Computed values

formula; space group; case; method; result
trigonal CdHgZn₂Se₄; P3m1; +6.75% shear, axes [11-20] and [1-100]; r2SCAN meta-GGA; lowest optical phonon at the zone centre (negative if imaginary) 19.89 cm⁻¹
rhombohedral CsCu₂BiCl₆; R-3; under uniaxial strain of -2% in the [0001] direction; r2SCAN meta-GGA; mean transverse strain 0.838 %